Simulation summary

[r2SCAN+rVV10 with HSE06 band edges] F-43m CdTe(110) with a P-62m TaN(10-10) overlayer (remark: this method failed a lab check: a barrier's change between two metals on one substrate): Schottky barrier to the conduction band = 0.06 eV, Schottky barrier to the valence band = 1.23 eV
[r2SCAN with HSE06 band edges] BeSeO3·H2O in P212121, No. 19, C-for-O substitution, at (0.21, 0.83, 0.88) on Wyckoff site 4a, growth optimized to form this defect: formation energy at the VBM for charge state +3 = 1.95 eV
[r2SCAN+rVV10] BaIrGeBi in P4/nmm, No. 129, recoil-free γ-ray resonance absorption by iridium-193: quadrupole splitting ΔEQ of Ir = 1.10 mm/s, principal EFG component Vzz at the Ir site = 7.14 ×10²¹ V/m², (Vxx − Vyy)/Vzz at the Ir site = 0.00
[r2SCAN shifted to the HSE06 gap] Pu2Cl2F3 in C2/m: index of refraction at 589 nm = 2.00
[r²SCAN] holmium gold silicide (HoAu2Si2) in I4/mmm, No. 139, recoil-free γ-ray resonance absorption by gold-197: quadrupole splitting ΔEQ of Au = -1.29 mm/s, principal EFG component Vzz at the Au site = -12.1 ×10²¹ V/m², (Vxx − Vyy)/Vzz at the Au site = 0.00
[r2SCAN with HSE06 band edges] rutile hafnium dioxide in P42/mnm, No. 136, Zr-for-Hf substitution, at the chemical potential limit most favorable to the defect (remark: further charges may be stable): formation energy at the VBM for charge state 0 = 0.19 eV, formation energy at the VBM for charge state -1 = 5.47 eV, formation energy at the VBM for charge state -2 = 10.69 eV, formation energy at the VBM for charge state -3 = 16.67 eV, formation energy at the VBM for charge state -4 = 21.46 eV
[r2SCAN+rVV10] Fd-3m Si(111)/R-3c IrF3(0001) stack: interfacial dipole shift = -1.22 eV
[HSE] NaTl3V2Cl9 in C2/m: max. abs. magnetic moment per V atom (within atomic spheres) = 2.49 μB
[r2SCAN+rVV10] Zn(0001) on N-ended Ta2N(0001) (ε-Fe2N structure): equilibrium wetting angle θeq = 36 °
[DD-RSH-CAM] tantalum ruthenium antimonide (TaRuSb) in F-43m, No. 216, Sb vacancy defect: transition level ε(2-/3-) measured down from the CBM = 0.09 eV
[DD-RSH-CAM] Sn2TeSe6 in C2/m, No. 12, native Se interstitial (remark: further charges may be stable): transition level ε(2+/0) measured from the VBM = 0.32 eV, transition level ε(2+/0) measured down from the CBM = 0.31 eV
[r2SCAN+U] neodymium copper iron oxide (NdCu3Fe4O12) in Im-3, No. 204, at T = 300 K: 4ph percentage of the scattering rate of heat-carrying modes = 3, coherence contribution to lattice thermal conductivity in percent = 5